Calculated properties

## a rearranged form of amorphous InGaZnO4 with OH, after replacing 5.2 OH per nm² by F, 1.16 nm² cell
r2SCAN+rVV10 results
remark: one patch of a glass that a learned potential made
mean Bader charge before the modification (surface Ga bonded to 1 F of the added atoms): 1.96 e
mean Bader charge after the modification (surface Ga bonded to 1 F of the added atoms): 2.00 e
mean length of the intact back bonds to O before the modification (surface Ga bonded to 1 F of the added atoms): 1.887 Å
mean length of the intact back bonds to O after the modification (surface Ga bonded to 1 F of the added atoms): 1.879 Å

## the reaction Ni(dmap)* → Ni* + dmap* on Ni(111), dmap: 1-dimethylamino-2-propoxide
RPBE//rev-vdW-DF2 results
remark: this method puts whole depositions too far uphill
reaction energy (each species adsorbed separately): 0.78 eV

## La7Ir3 (space group P6_3mc, no. 186), relaxed using the r2SCAN functional
HSE06 results
mean Fermi velocity: 2.50 ×10⁵ m/s

## O3≡Ge• dangling bond near the GeO2/Ge(001) interface, 3.7 Å into the amorphous GeO2 from interface 2, total charge 0, reaction: Ge-H + H′2 → Ge-H′ + HH′
HISS results
remark: one path at one site in one model; the products have a lower arrangement; not checked against measurements
reverse barrier: 3.13 eV
reaction energy (final less initial state): 0.29 eV

## N on O's site in amorphous In-Ga-Zn oxide (In:Ga:Zn = 3:1:1), at an O site originally bonded to Ga at 1.86 Å, Zn at 2.06 Å, In at 2.34 Å, In at 2.48 Å
HSE06 (relaxed in HSE06) results
remark: a learned potential made the glass; not checked against measurements, and a related check on crystals missed; one site in one model
effective correlation energy U: -0.52 eV

## clean Cu(111), reaction RuCp2 → C10H9Ru* + H* (by C-H scission; RuCp2 = bis(cyclopentadienyl)ruthenium) at a full inhibitor layer of 3-hexyne (bound by hexyne → C6H9* + ½ H2; 2.7 per nm²), less one molecule per cell,, 1.48 nm² slab cell, gas phase at 10 Pa
transition-state theory on optB88-vdW//r2SCAN+rVV10 results
remark: not checked against measurements; an unconfirmed saddle; the inhibitors move aside, over an unknown barrier; with estimated vibrations
Arrhenius activation energy of the reaction from the adsorbed state (250 °C): 1.38 eV
log10 of the rate constant of the reaction from the adsorbed state in s⁻¹ (250 °C): -0.6
log10 of the reverse rate constant in s⁻¹ (250 °C): 5.2
log10 of the reaction probability per collision (250 °C): -8.4

## PO* + * → O* + P* on Mo(110), with * a surface site
rev-vdW-DF2 results
O-P distance in the transition state (breaking bond): 2.13 Å
magnitude of the transition state's imaginary frequency (rigid slab): 282 cm-1
net Bader charge on the adsorbate in the transition state: -1.28 e
zero-point correction to the forward barrier: -0.02 eV

## (100) surface of Si0.5Ge0.5 in the 2×1 reconstruction with one H at each end of every dimer, etch step (*GeH)(*Si)2SiF + HF(g) → (*GeH)(*Si)SiF2 + *SiH (HF breaking the Si-Si back bond), silicon atom with starting bonds of 1.62 Å to fluorine, 2.35 and 2.36 Å to silicon and 2.46 Å to germanium, losing the 2.36 Å bond, 1.22 nm² simulation cell
r2SCAN+rVV10 results
remark: its k-points omit Γ, so the gap may be too wide; one random arrangement of the alloy
theoretical gap of the thin slab with its surface states (before the step): 1.61 eV
theoretical gap of the thin slab with its surface states (at the transition state): 1.68 eV
theoretical gap of the thin slab with its surface states (with the products adsorbed): 1.75 eV

## monoclinic hafnium(IV) oxide, Si dopant on a Hf site neighboring a Sn dopant on a Hf site (SiHf–SnHf), C1-symmetric defect with net charge -2
r2SCAN results
remark: the structure may be metastable in r2SCAN
mean distance from Si to 3 O neighbours (for the defect's Si): 1.650 Å
net spin moment: 0 μB

## antipolar orthorhombic (Pbca) Hf0.5Zr0.5O2 with Gd on 12.5% of the cation sites and Ta on 12.5% of the cation sites, stress-free, one quasi-random Hf12Zr12Gd4Ta4O64 cell
PBEsol results
remark: not checked against measurements
shortest edge of the pseudocubic cell: 5.035 Å
middle edge of the pseudocubic cell: 5.090 Å
longest edge of the pseudocubic cell: 5.248 Å

## amorphous Al2O3 with 7.2 OH/nm², isopropoxodimethylaluminium adsorbed on a full inhibitor layer of acetic acid (bound by AcOH + OH* → C2H3O2* + H2O; 5.4 per nm²), less one molecule per cell,, slab cell with a surface area of 1.11 nm²
transition-state theory on HSE06-D3(BJ)//r2SCAN+rVV10 results
remark: not checked against measurements; one patch of a glass that a learned potential made; the reference layer relaxed to a lower form; the slab has a lower form; with estimated vibrations
Arrhenius activation energy of molecular desorption (250 °C): 1.57 eV
log10 of the rate constant of molecular desorption in s⁻¹ (150 °C): 2.7
log10 of the rate constant of molecular desorption in s⁻¹ (250 °C): 6.3
log10 of the rate constant of molecular desorption in s⁻¹ (350 °C): 8.7

## atomic O adsorbed on α-quartz SiO2(0001) with 9.7 F per nm², surface concentration 0.70E14 cm-2
r2SCAN+rVV10 results
remark: a bond of the surface opens
net Bader charge on the adsorbate: -0.82 e
vacuum level shift on adsorption: 0.03 eV
magnitude of the adsorbate's Hirshfeld spin moment: 0.00 μB